Task: estimate the transition-state theory on optB88-vdW//r2SCAN+rVV10 result for the reaction [C5H7O2]* + Ru(EtCp)(NC4H4) → EtCp* + [C5H7O2]Ru(NC4H4) (Ru(EtCp)(NC4H4) = (ethylcyclopentadienyl)(pyrrolyl)ruthenium) at a full inhibitor layer of acetylacetone (enol) (bound by Hacac + NH2* → C5H7O2* + NH3; 3.4 per nm²) on amorphous Si3N4 surface with 4.3 NH2 nm⁻² and 4.3 NH nm⁻² (A = 1.16 nm², P = 10 Pa) (remark: not checked against measurements; from a constrained structure, not a true saddle; its edge-sharing tetrahedra may be unusually reactive; one patch of a glass that a learned potential made; the slab has a lower form; with estimated vibrations).
Answer: log k (base 10, k in s⁻¹) for the surface reaction from the adsorbed state at 250 °C -56.9

Q: What does transition-state theory on rev-vdW-DF2//r2SCAN+rVV10 give for the reaction O-H* + Ru(cymene)(chd) → O-Ru(chd)(cymene·H)* (Ru(cymene)(chd) = (1,3-cyclohexadiene)(p-cymene)ruthenium) on non-crystalline HfO2 with 6.7 surface OH groups per square nanometer (A = 1.19 nm², P = 10 Pa) (remark: this method missed its lab check on sticking probabilities; a lower path may exist; one patch of a glass that a learned potential made; with estimated vibrations)?
A: The log k (base 10, k in s⁻¹) for the surface reaction from the adsorbed state at 250 °C is -1.7.

Task: estimate the transition-state theory on ωB97M-V//r2SCAN+rVV10 result for the reaction O-[C3H9Si]* + HfCl4 → O-HfCl3* + [C3H9Si]Cl at a full inhibitor layer of (dimethylamino)trimethylsilane (bound by SiMe3(NMe2) + H* → SiC3H9* + C2H7N; 2.8 per nm²), less one molecule per cell, on non-crystalline SiO2 with 4.1 surface OH groups per square nanometer (A = 1.45 nm², P = 10 Pa) (remark: not checked against measurements; one patch of a glass that a learned potential made; the slab has a lower form; with estimated vibrations).
Answer: log k (base 10, k in s⁻¹) for the surface reaction from the adsorbed state at 250 °C -1.0

Q: What does transition-state theory on rev-vdW-DF2//r2SCAN+rVV10 give for the reaction Ru(C6H6)(chd) → Ru(chd)* + C6H6* (Ru(C6H6)(chd) = (benzene)(1,3-cyclohexadiene)ruthenium) at a full inhibitor layer of acetic acid (bound by AcOH → C2H3O2* + ½ H2; 7.6 per nm²), less one molecule per cell, on clean Ru(0001) (A = 1.57 nm², P = 10 Pa) (remark: not checked against measurements; a structure isn't fully relaxed; a surface atom is drawn up, over an unknown barrier; from a constrained structure, not a true saddle; its electronic state is in doubt; with estimated vibrations)?
A: The log k (base 10, k in s⁻¹) for the surface reaction from the adsorbed state at 250 °C is -55.5.